Within r2SCAN+U, V₃RhCa₄O₁₂ (P1̄) is found to have a largest local moment of 0.75 Bohr magnetons, a magnetisation μ0M of 0.00 T and an energetic preference for ferromagnetism over the lowest-lying alternative ordering of -1.1 meV per magnetic atom.
Within r2SCAN, NiNb₂ (P4₂/mnm) is found to have a largest local moment of 0.41 Bohr magnetons, a magnetisation μ0M of 0.09 T, an absolute spin polarisation at the Fermi level of 2 % and an energetic preference for ferromagnetism over the lowest-lying alternative ordering of 4 meV per magnetic atom.
In the lab, CrVO4 (Cmcm) shows an ordered moment of 2.1 μB (for Cr, 4.2 K). chromium vanadate (C2/m) was studied in r2SCAN+U, where its largest local moment equals 2.32 Bohr magnetons, its magnetisation μ0M equals 0.51 T and its energetic preference for ferromagnetism over the lowest-lying alternative ordering equals 1.1 meV per magnetic atom.
Within r2SCAN, VCuTlCs₂Te₄ (P2₁2₁2₁) (remark: the magnetic order is undecided) is found to have a largest local moment of 1.27 Bohr magnetons, a magnetisation μ0M of 0.00 T and an energetic preference for ferromagnetism over the lowest-lying alternative ordering of 0.0 meV per magnetic atom.